Calculated properties

PBEsol+D3(BJ) gives ordered Sn$_{0.5}$Si$_{0.5}$O$_{2}$ (F$\bar{4}$3m) (remark: doubtful: it includes the strain energy of another functional's geometry) a ΔE$_{mix}$ vs. Fd$\bar{3}$m SiO$_{2}$ and Fd$\bar{3}$m SnO$_{2}$ of 20.25 meV per atom.
revPBE0 predicts that ordered Sn$_{0.25}$Si$_{0.75}$O$_{2}$ (P$\bar{4}$m2) (remark: doubtful: it includes the strain energy of another functional's geometry) has a ΔE$_{mix}$ vs. Fd$\bar{3}$m SiO$_{2}$ and Fd$\bar{3}$m SnO$_{2}$ of 32.94 meV per atom.